Q: What does r²SCAN give for PbCd6O8 [Fm-3m]?
A: The energy above hull is 27 meV/atom, the cohesive energy is 3.32 eV/atom, the density is 8.02 g/cm³ and the formation energy with spin-orbit coupling is -1.173 eV/atom.